DFT results

C14H11NO4S in P-1 was studied in r²SCAN+rVV10, where its Bader partial charge averaged over C sites equals 0.18 e, its Bader partial charge averaged over H sites equals 0.08 e, its Bader partial charge averaged over O sites equals -1.27 e, its Bader partial charge averaged over N sites equals -1.42 e and its Bader partial charge averaged over S sites equals 3.13 e.
Within DFT (r2SCAN), Nd2Ni12P7 in P-6 is found to have a Bader partial charge averaged over Nd sites of 1.55 e, a Bader partial charge averaged over Ni sites of 0.11 e and a Bader partial charge averaged over P sites of -0.63 e.
Within hybrid DFT (HSE06), SnVO(PO4) in P-1 is found to have a largest absolute integrated magnetization in any V atomic sphere of 1.53 μ_B.
Within DFT (r2SCAN), Ba2Cu2US5 in C2/m is found to have a Pugh ratio (K/G) of 1.79, a P-wave velocity VP of 4.13 km/s, a speed of sound (transverse waves) of 2.34 km/s, a mean acoustic wave velocity of 2.60 km/s, a Debye temperature θD of 270 K and a κ_min of 0.60 W m-1 K-1.